A surface Ga atom (bonded to 3 O, and to F of the adsorbate; 0.1 Å below the adsorbate-free surface's top heavy atom; one of 2 alike) beside reacted WF6 (split into F5W (on Ga and O) and F (on Ga)) on bare β-Ga2O3(010) (coverage 0.73 per nm²) was studied in r²SCAN+rVV10 (remark: the surface is metastable, as it has a lower form; other products may be lower), where its Ga-O bond length (min) equals 1.76 angstrom, its longest Ga–O bond equals 1.88 angstrom and its r(Ga_surf–F_ads) equals 1.90 angstrom.